PBEsol gives Ta2IrGe2 (C2/m, no. 12) a density of states N(E) averaged over approximately EF ± 0.2 eV of 0.521 states/eV per atom.
rev-vdW-DF2 predicts that Pd2PTe3 (P-3m1, no. 164) (in the Pd2AsTe3 lattice) has a density of states N(E) averaged over approximately EF ± 0.4 eV of 0.393 states/eV per atom.
r2SCAN gives IrTi7 (P2/m) a min. NN distance for Ir of 2.660 angstrom.
PBEsol gives MnFe8Pt2Pd (Amm2) (+2.25% shear strain between [001] and [010]) (remark: not the ground state) a net spin moment of 2.09 μ_B/atom.
PBEsol gives Ba3Sc2Cr2As2O5 (I4/mmm) a cell length a of 4.112 angstrom, a lattice constant c of 28.48 angstrom, a density of 5.764 g/cc and a nearest-neighbor distance averaged over all atoms of 2.314 angstrom.
LDA gives Zn3Pt4Mg (I4/mmm, no. 139) (remark: doubtful: it includes the strain energy of another functional's geometry) a formation energy per atom of -0.67 eV atom⁻¹.
MS-B86bl gives RhCrCoSe4 (Cm, no. 8) (all spins aligned parallel) a net spin moment of 0.33 μ_B/atom.
PBEsol gives NiUP2 (P4/nmm, no. 129) a formation energy per atom of -0.82 eV atom⁻¹.